First-principles data

| crystal | symmetry | system | theory | result |
|---|---|---|---|---|
| hexagonal Bi2Mn6P | P-62m, #189 | - | SCAN+rVV10 | density of states within about 0.2 eV of the Fermi level 0.345 states/eV per atom; spin polarisation near the Fermi level 57.78 %; largest spin moment on one atom 3.770 μB |
| orthorhombic Al2NiSc | Cmcm, #63 | +1.2% uniaxial strain parallel to [100] | r²SCAN | longest distance from Ni to its first shell of neighbours 2.937 Å; mean transverse strain -0.387 % |